Crystal  Case  Method  Remark  2D elastic tensor component C11 of one layer [N/m]  2D elastic tensor component C12 of one layer [N/m]
AbBcBbA BcCaCcB to AbBcBbA CaAbAaC sliding transition of a parallel MoSi2N4 bilayer  P⊥ = 1 GPa, sites bottom → top, anions uppercase  r2SCAN+rVV10  not checked against measurements  579.1  167.3
an antiparallel bilayer of CaI2 sliding from AbC AcB to AbC BaC stacking  sites lettered from the bottom, anions in capitals  DFT (LDA)  not checked against measurements  20.3  4.3